Computed values

| Crystal | Space group | Theory | Plasma frequency [eV] | Rms Fermi velocity [×10⁵ m/s] | Resistivity times mean free path [×10⁻¹⁶ Ω m²] | Lowest plasma frequency [eV] | Highest plasma frequency [eV] | Resistivity times mean free path along best axis [×10⁻¹⁶ Ω m²] |
|---|---|---|---|---|---|---|---|---|
| Au4Ag4Pd3 | Immm | r²SCAN | 6.49 | 9.67 | 11.7 | 5.90 | 7.31 | 8.45 |